Computed values

Nb2Co2GaSb in I-42d | r2SCAN meta-GGA | largest squared electromechanical coupling factor for thickness-shear vibration 3.8 % | largest thin-film piezoelectric coefficient e_31,f 1.23 C/m2 | energy-harvesting figure of merit FOM_max 5.0 GPa
MgV5O12 in P1 | r2SCAN+U and HSE06 | largest squared electromechanical coupling factor for thickness-shear vibration 1.5 % | largest thin-film piezoelectric coefficient e_31,f 0.32 C/m2 | energy-harvesting figure of merit FOM_max 0.98 GPa
Ba2YInS5 in Cmc2_1 | r2SCAN+rVV10 and r2SCAN | largest squared electromechanical coupling factor for thickness-shear vibration 1.2 % | largest thin-film piezoelectric coefficient e_31,f 0.24 C/m2 | energy-harvesting figure of merit FOM_max 0.57 GPa
MgGaF5 in C222_1 | r2SCAN meta-GGA | largest squared electromechanical coupling factor for thickness-shear vibration 3.3 % | largest thin-film piezoelectric coefficient e_31,f 0.53 C/m2 | energy-harvesting figure of merit FOM_max 5.0 GPa
ordered Mg0.75Hg0.25S in P-43m | r2SCAN meta-GGA | largest squared electromechanical coupling factor for thickness-shear vibration 5.3 % | largest thin-film piezoelectric coefficient e_31,f 0.36 C/m2 | energy-harvesting figure of merit FOM_max 1.7 GPa
Co2VO3(PO4) in Cm | r2SCAN+U and HSE06 | largest squared electromechanical coupling factor for thickness-shear vibration 19.2 % | largest thin-film piezoelectric coefficient e_31,f 1.72 C/m2 | energy-harvesting figure of merit FOM_max 17.9 GPa
melilite-type Eu2MgSi2O7 | PBEsol+U | largest squared electromechanical coupling factor for thickness-shear vibration 0.1 % | largest thin-film piezoelectric coefficient e_31,f 0.15 C/m2 | energy-harvesting figure of merit FOM_max 0.35 GPa
sodium bromate in P2_13 | r2SCAN meta-GGA | largest squared electromechanical coupling factor for thickness-shear vibration 0.1 % | largest thin-film piezoelectric coefficient e_31,f 0.04 C/m2 | energy-harvesting figure of merit FOM_max 0.03 GPa
AuAsTe in Pca21 | r2SCAN+rVV10 and r2SCAN | largest squared electromechanical coupling factor for thickness-shear vibration 0.5 % | largest thin-film piezoelectric coefficient e_31,f 0.14 C/m2 | energy-harvesting figure of merit FOM_max 0.1 GPa
zirconium pentatelluride in Cm | r2SCAN+rVV10 and r2SCAN | largest squared electromechanical coupling factor for thickness-shear vibration 17.2 % | largest thin-film piezoelectric coefficient e_31,f 2.42 C/m2 | energy-harvesting figure of merit FOM_max 5.7 GPa
sodium trithiophosphate in Cmc2_1 | r2SCAN meta-GGA | largest squared electromechanical coupling factor for thickness-shear vibration 4.6 % | largest thin-film piezoelectric coefficient e_31,f 0.30 C/m2 | energy-harvesting figure of merit FOM_max 1.7 GPa
27R-silicon carbide in R3m | r2SCAN meta-GGA | largest squared electromechanical coupling factor for thickness-shear vibration 0.0 % | largest thin-film piezoelectric coefficient e_31,f 0.04 C/m2 | energy-harvesting figure of merit FOM_max 0.01 GPa
YScO2S in P4mm | r2SCAN meta-GGA | largest squared electromechanical coupling factor for thickness-shear vibration 1.3 % | largest thin-film piezoelectric coefficient e_31,f 0.20 C/m2 | energy-harvesting figure of merit FOM_max 0.31 GPa
Ag5AuF4 in Cm | r2SCAN meta-GGA | largest squared electromechanical coupling factor for thickness-shear vibration 0.9 % | largest thin-film piezoelectric coefficient e_31,f 0.23 C/m2 | energy-harvesting figure of merit FOM_max 0.57 GPa
Nb2P4O15 in P2_1 | r2SCAN meta-GGA | largest squared electromechanical coupling factor for thickness-shear vibration 0.1 % | largest thin-film piezoelectric coefficient e_31,f 0.07 C/m2 | energy-harvesting figure of merit FOM_max 0.09 GPa
Ca4Mg3H14 in P-62m | r2SCAN meta-GGA | largest squared electromechanical coupling factor for thickness-shear vibration 7.3 % | largest thin-film piezoelectric coefficient e_31,f 0.74 C/m2 | energy-harvesting figure of merit FOM_max 4.2 GPa
strontium dialuminate in Pmn2_1 | r2SCAN meta-GGA | largest squared electromechanical coupling factor for thickness-shear vibration 14.0 % | largest thin-film piezoelectric coefficient e_31,f 0.37 C/m2 | energy-harvesting figure of merit FOM_max 1.4 GPa
LiGaS2 in Pna21 | r2SCAN meta-GGA | largest squared electromechanical coupling factor for thickness-shear vibration 1.7 % | largest thin-film piezoelectric coefficient e_31,f 0.24 C/m2 | energy-harvesting figure of merit FOM_max 0.89 GPa
ordered Mg0.5Zn0.5O in Pna2_1 | r2SCAN meta-GGA | largest squared electromechanical coupling factor for thickness-shear vibration 20.9 % | largest thin-film piezoelectric coefficient e_31,f 1.44 C/m2 | energy-harvesting figure of merit FOM_max 26.2 GPa
YIn(PO4)2 in I-4m2 | r2SCAN meta-GGA | largest squared electromechanical coupling factor for thickness-shear vibration 0.7 % | largest thin-film piezoelectric coefficient e_31,f 0.26 C/m2 | energy-harvesting figure of merit FOM_max 0.85 GPa
ZrV2O6 in Cm | r2SCAN+U and HSE06 | largest squared electromechanical coupling factor for thickness-shear vibration 8.4 % | largest thin-film piezoelectric coefficient e_31,f 2.36 C/m2 | energy-harvesting figure of merit FOM_max 13.3 GPa
potassium vanadyl phosphate in P2_12_12_1 | r2SCAN+U and HSE06 | largest squared electromechanical coupling factor for thickness-shear vibration 0.9 % | largest thin-film piezoelectric coefficient e_31,f 0.12 C/m2 | energy-harvesting figure of merit FOM_max 0.34 GPa
Ba3Ho4O9 in R32 | r2SCAN meta-GGA | largest squared electromechanical coupling factor for thickness-shear vibration 0.1 % | largest thin-film piezoelectric coefficient e_31,f 0.23 C/m2 | energy-harvesting figure of merit FOM_max 0.3 GPa
AgInSiSe4 in I-4 | r2SCAN+rVV10 and r2SCAN | largest squared electromechanical coupling factor for thickness-shear vibration 2.4 % | largest thin-film piezoelectric coefficient e_31,f 0.24 C/m2 | energy-harvesting figure of merit FOM_max 0.66 GPa